Simulation summary

r²SCAN-D4//ωB97X-D3(BJ) predicts that the gas-phase ion-pair formation e⁻ + Ga(acac)3 → Ga(acac)2⁺ + acac⁻ + e⁻ (acac: acetylacetonato) (remark: not checked against measurements) has a thermochemical threshold energy at 0 K of 6.04 eV.
PBEsol on HSE06 geometries predicts that N on O's site next to a vacancy of O in alpha-Al2O3 [R-3c] (charge +2, spin 1/2, about C1 symmetry, nucleus: O with 4 Al at 1.83 to 2.03 Å, 2.78 Å from the atom with the most spin) has an isotropic ¹⁷O hyperfine coupling a of -6.63 MHz, an axial ¹⁷O hyperfine coupling b (A∥ = a + 2b) of -6.69 MHz, a quadrupole coupling eQVzz/h of ¹⁷O of 2.09 MHz and a net spin on the atom (in its Voronoi cell) of 0.040 electrons.
rev-vdW-DF2 predicts that N(CH$_3$)$_3$ adlayer on Al-terminated RuAl(100) (lateral cell area: 1.07 nm²) has a work function (0.9 per nm²) of 2.51 eV, a mean Bader charge per adsorbate (0.9 per nm²) of -0.15 e, a work function (1.9 per nm²) of 1.98 eV, a mean Bader charge per adsorbate (1.9 per nm²) of -0.18 e, a work function (2.8 per nm²) of 1.77 eV and a mean Bader charge per adsorbate (2.8 per nm²) of -0.20 e.
r2SCAN meta-GGA gives a Zn atom (bonded to 5 O; 2.62 Å from the defect) at interstitial H (charge -1; as H on metal; nearest metals Zn at 1.6 Å, Zn at 2.0 Å, Zn at 2.6 Å, Ga at 3.1 Å and Ga at 3.2 Å) in a-InGaZnO$_4$ at a low density of 5.53 g/cm³ (remark: not checked against measurements; a learned potential made the glass; usually not the lowest form at this charge; without the cell's charged background, about 0.2 eV higher per unit of positive charge; with the core hole its sign may differ) an initial-state Zn 1s binding-energy shift (relative to its element's mean in the defect-free film) of -0.71 eV and an initial-state Zn 1s binding-energy shift (relative to the same atom without the defect) of 0.01 eV.
r²SCAN on r²SCAN+rVV10 geometries predicts that a (0001)-cut slab of B4 (wurtzite, P63mc) AlN with 4 cationic layers and vacuum on both sides ((2×2) cell, F⁻(ads) on the + face, H⁺(ads) on the − face, 3 of each per 33 Å²) (remark: not checked against measurements; sensitive to the arrangement of H) has a vacuum level at the polarization's positive face minus that at its negative face of 4.88 eV.
r²SCAN+rVV10 predicts that one platinum atom on an unsupported, defect-free monolayer of 1T-TiS$_2$ (at the top of the penetration barrier) has a deformation energy of the sheet of 3.15 eV.
HSE06 + Boltzmann transport with a constant mean free path gives SrCu$_2$Ge$_2$ [I4/mmm, No. 139] (cell and coordinates from the r²SCAN meta-GGA) (remark: not checked against measurements) a transverse orbital magnetoresistance Δρ/ρ (averaged over three axes, with field times mean free path at 100 T nm) of 0.68 %, a transverse orbital magnetoresistance Δρ/ρ (averaged over three axes, with field times mean free path at 1000 T nm) of 21 %, a longitudinal orbital magnetoresistance Δρ/ρ (averaged over three axes, with field times mean free path at 100 T nm) of 0.20 % and a longitudinal orbital magnetoresistance Δρ/ρ (averaged over three axes, with field times mean free path at 1000 T nm) of 7.5 %.
LAK on r²SCAN geometries predicts that an In atom (bonded to 6 O; 3.59 Å from the defect) at an O vacancy holding one H (charge -1; as H on metal; the missing O was bonded to 1 Ga and 2 Zn; nearest metals In at 1.6 Å, In at 1.8 Å, Zn at 1.9 Å, Zn at 3.5 Å and In at 3.6 Å) in amorphous phase of In-Ga-Zn-O with 5:1:3 cation stoichiometry (remark: such values missed their lab check, which had only other elements; a learned potential made the glass; it may ionize in a larger cell; metals trap two of the electrons, and in HSE06 such forms are almost never as stable as charge +1) has a quadrupole coupling C_Q of ¹¹⁵In of -225 MHz.
harmonic transition-state theory on optB88-vdW//rev-vdW-DF2 predicts that the NH$_3$(a) + Cl(a) → NH$_2$(a) + HCl(a) step at the silicon-terminated (011) plane of the MnP-type phase of RhSi (indexed with b < a < c) (remark: the same calculation in rev-vdW-DF2 missed its lab check on barriers) has a log10 of the backward rate constant in s⁻¹ (300 °C, per site at unit coverages) of 12.5.
transition-state theory on r²SCAN+rVV10 predicts that tricarbonyl(trimethylenemethane)ruthenium adsorbed on a full inhibitor layer of ethanol (bound by EtOH → C2H5O* + ½ H2; 5.4 per nm²), less one molecule per cell, on pristine Co(0001) (slab cell with a surface area of 1.47 nm²) (remark: not checked against measurements; the reference layer relaxed to a lower form; with estimated vibrations) has a log10 of the rate constant of molecular desorption in s⁻¹ (150 °C) of 12.7.
HSE06 on r²SCAN geometries predicts that a Ga atom (bonded to 4 O at 1.83 to 1.89 Å) (the lower in coupling of 2 such) in amorphous In-Ga-Zn oxide (In:Ga:Zn = 1:2:1) (defect-free, quenched sample 4) (remark: such values missed their lab check; a learned potential made the glass) has a quadrupole coupling C_Q of ⁷¹Ga of -16.7 MHz.
HSE06 hybrid DFT gives an interstitial Zn atom (Zn$_\text{i}$) in diamond cubic Si [Fd$\bar{3}$m, No. 227] (most favourable atomic arrangement for each defect charge) a change in formation energy at a hydrostatic volume change of -1.5% (charge +2, Fermi level at the valence band top) of 104 meV, a change in formation energy at a hydrostatic volume change of +1.5% (charge +2, Fermi level at the valence band top) of -100 meV, a change in formation energy at -2% biaxial strain in the (001) plane (charge +2, Fermi level at the valence band top) of 363 meV, a change in formation energy at +2% biaxial strain in the (001) plane (charge +2, Fermi level at the valence band top) of 165 meV, a change in formation energy at -1% strain under uniaxial stress along [110] (charge +2, Fermi level at the valence band top) of 187 meV and a change in formation energy at +1% strain under uniaxial stress along [110] (charge +2, Fermi level at the valence band top) of 39 meV.
PBE0-D3(BJ)//ωB97X-D3(BJ) predicts that electron-impact ion-pair formation from gas-phase PI$_2$ giving PI⁺ and I⁻ (remark: not checked against measurements) has a thermochemical threshold energy at 0 K of 7.85 eV.
scalar-relativistic r²SCAN predicts that a free pair of neutral magnesium and ruthenium atoms (for the lowest state found, signed by the polarity of the ruthenium end) has a dipole moment (1.1 Å apart) of -0.87 D, a dipole moment (1.2 Å apart) of -0.73 D, a dipole moment (1.3 Å apart) of -0.57 D, a dipole moment (1.4 Å apart) of 0.28 D, a dipole moment (1.5 Å apart) of -0.08 D and a dipole moment (1.6 Å apart) of -0.13 D.
r²SCAN+rVV10 predicts that AlN in the flat-layer P6_3/mmc-type hexagonal structure (planarity imposed), 16.7% of cation sites occupied by Lu (epitaxially strained to the (0001) plane of the wurtzite phase at -2% biaxial strain, single Al$_{40}$Lu$_8$N$_{48}$ SQS) (remark: not checked against measurements) has a lattice constant a of 3.143 Å and a lattice constant c of 4.715 Å.
harmonic transition-state theory on optB88-vdW//rev-vdW-DF2 gives the reaction COOH* → CO2* + H* on Si-terminated Mo3Si(110) (remark: the same calculation in rev-vdW-DF2 missed its lab check on barriers) a log10 of the forward rate constant in s⁻¹ (200 °C) of 4.4, a log10 of the forward rate constant in s⁻¹ (300 °C) of 5.8, a log10 of the forward rate constant in s⁻¹ (400 °C) of 6.8 and a log10 of the backward rate constant in s⁻¹ (300 °C, per site at unit coverages) of 6.1.
r²SCAN+rVV10 gives Sc:Hf$_{0.5}$Zr$_{0.5}$O$_2$ in the antipolar Pbca phase, 6.25 cation% Sc, with compensating V_O on 1.56% of O sites (in-plane lattice fixed to the polar phase's (001) plane at -1% biaxial strain, most stable orientation of this phase, one Hf$_{15}$Zr$_{15}$Sc$_2$O$_{63}$ special quasirandom structure) (remark: not checked against measurements) an energy relative to the polar Pca21 film of -18.8 meV per formula unit.
r2SCAN meta-GGA predicts that a vacancy on the O sublattice (V$_\text{O}$) in cubic Y$_2$O$_3$ (M$_{tot}$ = 0 μ_B at q = 0, M$_{tot}$ = 1 μ_B at q = -1) has a mass-weighted displacement ΔQ between the charge states (0/-1) of 1.80 amu^½ Å and a largest displacement of an atom between the charge states (0/-1) of 0.08 Å.
DFT (PBEsol) predicts that Er:Hf$_{0.5}$Zr$_{0.5}$O$_2$ in the antipolar Pbca phase, 12.5 cation% Er, with compensating V_O on 3.12% of O sites (fully relaxed Hf$_{14}$Zr$_{14}$Er$_4$O$_{62}$ supercell, one special quasi-random structure) (remark: not checked against measurements) has a shortest edge of the pseudocubic cell of 5.052 Å, a middle edge of the pseudocubic cell of 5.115 Å and a longest edge of the pseudocubic cell of 5.247 Å.
rev-vdW-DF2 predicts that the reaction RhI3* → RhI2* + I* on Al/Rh-terminated RhAl(110) has a Rh-I distance in the transition state (breaking bond) of 3.27 Å, a magnitude of the transition state's imaginary frequency (rigid slab) of 35 cm-1, a net Bader charge on the adsorbate in the transition state of -1.48 e and a zero-point correction to the forward barrier of 0.00 eV.
r²SCAN+rVV10 on rescaled rev-vdW-DF2 geometries predicts that subsurface interstitial F under the Al/Co-terminated CoAl(110) surface (1.5 F atoms/nm², most stable site 2.15 to 4.3 Å deep) (remark: the same calculation in rev-vdW-DF2 missed its lab check on pure metals; the slab may have a lower magnetic state) has an absorption energy (F taken from gaseous HF minus ½ H2, negative if exothermic) of 3.57 eV and an energy relative to F on the surface of 4.60 eV.
r²SCAN on r²SCAN+rVV10 geometries predicts that a Cl atom (in ClHSi; bonded to Si, and to Ir of the surface) of reacted SiH2Cl2 (split into ClHSi (on Ir and O), OH (with O from the slab, with no bond to the surface) and Cl (on Ir)) on p(2×2)-O/Ir(111) (0.25 ML, fcc hollow) (0.98 nm⁻² coverage) (remark: other products may be lower) has a Bader charge of Cl (ground state) of -0.58 e, a Bader charge of Cl (with the core hole, counting its charge) of -0.03 e and an adsorbate's gain of Bader electrons with the core hole (which overstates the charge transfer) of 0.66.
r2SCAN meta-GGA predicts that an In atom (bonded to 5 O at 2.08 to 2.24 Å) in amorphous phase of In-Ga-Zn-O with 4:2:3 cation stoichiometry (undefected host, quenched structure no. 3) (remark: such values missed their lab check, which had only other elements; a learned potential made the glass) has a quadrupole coupling C_Q of ¹¹⁵In of 325 MHz and a field-gradient asymmetry η of 0.65.
HSE06 on r²SCAN geometries gives an O atom (bonded to 2 In and 2 Zn; 3.28 Å from the defect) at an O vacancy holding one H (charge -1; as H on metal; the missing O was bonded to 1 In and 3 Zn; nearest metals Zn at 1.8 Å, Zn at 2.1 Å, In at 2.2 Å, Zn at 2.4 Å and Zn at 3.3 Å) in In-Zn-O in the amorphous phase (In:Zn at. ratio 1:1) (remark: such values missed their lab check; a learned potential made the glass; it may ionize in a larger cell; metals trap two of the electrons, and in HSE06 such forms are almost never as stable as charge +1) a quadrupole coupling C_Q of ¹⁷O of 1.59 MHz.
r²SCAN+rVV10 gives ZrO$_2$ (polar orthorhombic, Pca2_1) co-doped with Y on 6.25% and Si on 3.12% of cation sites, with charge-compensating vacancies on 1.56% of the O sublattice (0 GPa, Zr$_{29}$Y$_2$SiO$_{63}$ quasirandom supercell, single configuration, single domain, 1-axis on the long axis, 3-axis on the polarization vector as defined from cubic fluorite) (remark: not checked against measurements) a piezoelectric constant d31 of 0.3 pm/V, a piezoelectric constant d32 of -3.0 pm/V, a piezoelectric constant d15 of 2.5 pm/V and a piezoelectric constant d24 of 13.2 pm/V.
r2SCAN meta-GGA predicts that the Σ9 (114)[1-10] symmetric tilt grain boundary in bcc Mo (pulled along its normal at 0 K with the lateral lattice held, 36-site bicrystal 4.5 Å across at its narrowest with boundaries 14 Å apart) (remark: not checked against measurements) has a change in the ideal tensile strength from the perfect crystal's (that being pulled the same way in its smallest cell) of -34.8 %.
r²SCAN+rVV10 predicts that F-substituted β-Si$_3$N$_4$(0001) (6.0 F/nm² and 6.0 NH/nm² before substitution, 4.0 N/nm² removed, 3 F added per N removed) (A = 1.50 nm² per surface cell) (remark: a rebuilt layer, which a real surface needn't reach) has a highest occupied level of the slab's upper half (relative to vacuum) of -7.53 eV and a lowest unoccupied level of the slab's upper half (relative to vacuum) of -2.02 eV.
r²SCAN+rVV10 gives initially clean m-HfO$_2$($\bar{1}$11) with an adsorbed HF density of 6.9 × 10¹⁴ cm⁻² (A = 1.31 nm² per surface cell) (remark: a rebuilt layer, which a real surface needn't reach) a number of broken back bonds in the cell of 6.
optB86b-vdW on r²SCAN geometries predicts that a Cu atom occupying a W lattice site (Cu$_\text{W}$) in WC [P$\bar{6}$m2, No. 187] (chemical potentials bounded by the elemental phases or spontaneous vacancy formation, competing compounds not considered) (remark: not checked against measurements) has a solution energy (W-rich, Cu from bulk Cu) of 4.60 eV and a solution energy (C-rich, Cu from bulk Cu) of 4.10 eV.
r2SCAN meta-GGA gives Ti-substituted Pbca ZrO$_2$ (antipolar orthorhombic), Ti/(all cations) = 6.25% (in-plane lattice fixed to the polar phase's (111) plane at -3% biaxial strain, most stable orientation of this phase, one Zr$_{30}$Ti$_2$O$_{64}$ special quasirandom structure) (remark: not checked against measurements) a shortest edge of the pseudocubic cell of 4.988 Å, a middle edge of the pseudocubic cell of 5.025 Å and a longest edge of the pseudocubic cell of 5.204 Å.
ωB97X-D3(BJ) gives the ligand redistribution RuF₅(g) + Si₂H₆(g) → RuHF₄(g) + SiH₃SiH₂F(g) an activation entropy at 298 K and 1 bar (from separated reactants, quartet path) of -161.4 J/(mol K) and a zero-point contribution to the activation enthalpy (from separated reactants, quartet path) of 6.7 kJ/mol.
PBE0-D3(BJ)//ωB97M-V gives the gas-phase reaction Pb(OtBu)4 → Pb(OH)(OtBu)3 + Me2C=CH2 (remark: not checked against measurements) an activation enthalpy at 298 K (one step) of 223.5 kJ/mol.